DFT results

Crystal & Symmetry & System & Method & Result & experimental value \\
\hline
GaI$_{3}$ & C2/m & - & HSE06 & theoretical least direct gap 3.16 eV & - \\
Sc$_{3}$SnN & Pm-3m & - & r²SCAN & volume 17.6 Å³ per atom & - \\
FeNiAs$_{4}$ & P2/m & - & r²SCAN & volume 15.7 Å³ per atom & - \\
otavite (CdCO$_{3}$) & - & - & PBE0 & formation energy -1.43 eV per atom & formation enthalpy -750.6 kJ/mol (otavite, 298 K) \\
NiAuBi$_{2}$ & P-3m1 & - & r²SCAN & magnetic moment 0.00 μB per atom & - \\
NaBaAs & P4/nmm & - & r2SCAN+rVV10 & mass that the first step takes up as O2 2.3 % & - \\
SrAgAs & P6$_{3}$/mmc & element: Sr & PET-MAD, harmonic (on a structure that the potential relaxed and DFT didn't) & lowest optical phonon at Γ (negative if imaginary) by a learned potential 60 cm⁻¹; highest phonon at Γ without the LO shift by a learned potential 171 cm⁻¹; lowest phonon among the waves that double the cell (negative if imaginary) by a learned potential 41 cm⁻¹; most imaginary phonon (negative, or 0 if there is none) by a learned potential 0 cm⁻¹; top of the phonon spectrum by a learned potential 203 cm⁻¹; mean phonon frequency by a learned potential 111 cm⁻¹ & - \\
TlInSnS$_{4}$ & Pmma & - & HSE06 & theoretical least direct gap 2.08 eV & - \\
AgScSeS & R3m & - & HSE06 & theoretical band gap 1.98 eV & - \\
Li$_{4}$ScRhSn$_{2}$ & R3m & - & r²SCAN & magnetic moment 0.00 μB per atom & - \\
SbOCl$_{7}$ & Cm & - & r2SCAN+D4 & formation energy -0.54 eV per atom & - \\
Fe2VO5 & C2/c & element: Fe & r2SCAN, contact part & contact hyperfine field at Fe 24.7 T & - \\
AlF$_{3}$ & Pm-3m & - & r2SCAN+rVV10 & theoretical least direct gap 9.44 eV & AlF3 (R-3c): band gap 11.0 eV (approximate value) \\
Cr$_{5}$Si$_{3}$B & P6$_{3}$/mcm & no spin & PBE & formation energy -0.33 eV per atom & - \\
Gd$_{2}$Cu$_{9}$Al$_{8}$ & R-3m & - & r²SCAN & volume 14.8 Å³ per atom & - \\
As$_{4}$OS$_{5}$ & Cm & - & r2SCAN+D4 & formation energy -0.22 eV per atom & - \\
CrOsO$_{4}$ & Pnc2 & - & r2SCAN+U & lead of parallel spins over the best other order -166 meV per magnetic atom & - \\
La$_{2}$Ni$_{2}$I & R-3m & - & r²SCAN & magnetic moment 0.00 μB per atom & - \\
HgAsO$_{3}$ & P-31m & - & r²SCAN & density 6.84 g/cm³; energy above competing phases -24 meV/atom; cohesive energy 3.43 eV/atom & - \\
rhombohedral CsGeI$_{3}$ & - & - & Slack's formula on r2SCAN+rVV10's elastic constants & lattice thermal conductivity at 300 K by Slack's formula 1.7 W/(m K) & - \\
monoclinic FFeMoO4 & No. 15 & - & PBE+U & volume 15.7 Å³ per atom & - \\
Ho$_{5}$In$_{3}$ & P6$_{3}$/mcm & - & r²SCAN & formation energy -0.51 eV per atom & - \\
Tl$_{3}$Sb$_{4}$O$_{12}$ & R-3 & - & PET-MAD, harmonic (on a structure that the potential relaxed and DFT didn't) & lowest optical phonon at Γ (negative if imaginary) by a learned potential 36 cm⁻¹; highest phonon at Γ without the LO shift by a learned potential 641 cm⁻¹; lowest phonon among the waves that double the cell (negative if imaginary) by a learned potential 12 cm⁻¹; most imaginary phonon (negative, or 0 if there is none) by a learned potential 0 cm⁻¹; top of the phonon spectrum by a learned potential 650 cm⁻¹; mean phonon frequency by a learned potential 335 cm⁻¹ & - \\
Bi$_{4}$CuCoO$_{8}$ & P-4 & - & r²SCAN & formation energy -1.13 eV per atom & - \\